First-principles data

## NTa2Zr [P4/nmm]
DFT-r2SCAN results
minimum Ta–N interatomic distance: 2.09 angstrom
minimum Zr–N interatomic distance: 2.22 angstrom
smallest tantalum–tantalum separation d_min: 2.81 angstrom

## lanthanum pentaphosphate (LaP5O14) [P2_1/c]
DFT-r2SCAN results
minimum P–O interatomic distance: 1.46 angstrom
minimum La–O interatomic distance: 2.46 angstrom

## Br3MoN [P-1]
r2SCAN+rVV10 results
minimum Mo–N interatomic distance: 1.67 angstrom
minimum Mo–Br interatomic distance: 2.42 angstrom

## Sr2Sn(Se4)(OH)6·6H2O [P-1]
r2SCAN+rVV10 results
minimum O–H interatomic distance: 0.97 angstrom
minimum Sn–O interatomic distance: 2.05 angstrom
smallest selenium–selenium separation d_min: 2.34 angstrom
minimum Sr–O interatomic distance: 2.56 angstrom

## MgO4V2 [I4_1/a]
r2SCAN+U results
minimum Mg–O interatomic distance: 1.97 angstrom
minimum V–O interatomic distance: 2.00 angstrom

## MgZnSe2 [Cm]
r2SCAN+rVV10 results
minimum Zn–Se interatomic distance: 2.45 angstrom
minimum Mg–Se interatomic distance: 2.55 angstrom

## Al3Ge [Pm-3m]
DFT-r2SCAN results
smallest aluminum–aluminum separation d_min: 2.86 angstrom
minimum Al–Ge interatomic distance: 2.86 angstrom

## Ti2CBi [Pmmn]
r2SCAN+rVV10 results
minimum Ti–C interatomic distance: 2.10 angstrom
minimum Ti–Bi interatomic distance: 3.04 angstrom